Computed values

Ca2MgPt3Zn4 (P-4m2) was studied in DFT-r2SCAN, where its Fermi-level density of states equals 0.35 per eV per atom.
MgAg4Zn2 (I4/mmm) was studied in DFT-r2SCAN, where its Fermi-level density of states equals 0.31 per eV per atom.
Mg3Ni9C2P (P-3m1) was studied in DFT-r2SCAN, where its Fermi-level density of states equals 0.43 per eV per atom.
CrZrB2 (Amm2, no. 38) was studied in DFT-r2SCAN, where its Fermi-level density of states equals 0.086 per eV per atom.
Ga2ZnLa4 (R-3m, no. 166) was studied in DFT-r2SCAN, where its Fermi-level density of states equals 0.92 per eV per atom.
CuY4Te (Pnma, no. 62) was studied in DFT-r2SCAN, where its Fermi-level density of states equals 0.72 per eV per atom.
Within DFT-r2SCAN, Nb3Ta2 (C2/m, no. 12) is found to have a Fermi-level density of states of 1.24 per eV per atom.
Within DFT-r2SCAN, GaZn2Ru (P2_1/m, no. 11) is found to have a Fermi-level density of states of 0.26 per eV per atom.
Within DFT-r2SCAN, Pd4Sr2As3P (P-4m2, no. 115) is found to have a Fermi-level density of states of 0.49 per eV per atom.
Bi6Ti6Zr (P6/mmm, no. 191) was studied in DFT-r2SCAN, where its Fermi-level density of states equals 0.46 per eV per atom.
Co5Fe (Cmmm, no. 65) was studied in DFT-r2SCAN, where its Fermi-level density of states equals 0.57 per eV per atom.
Within r2SCAN+rVV10, Bi2Ba3F (Cmcm, no. 63) is found to have a Fermi-level density of states of 0.24 per eV per atom.